Simulation summary

compound & symmetry & functional & result & experimental value \\
\hline
Ca1 O9 V4 & P4/n, No. 85 & r2SCAN+U & mass density 3.73 g/cm^3; ΔE vs. competing phases 8 meV/atom & - \\
paulmooreite (Pb₂As₂O₅) & - & r2SCAN & mass density 6.69 g/cm^3; ΔE vs. competing phases -28 meV/atom; cohesive energy 4.20 eV per atom & density 6.86 g/cm³ (paulmooreite, single crystal) \\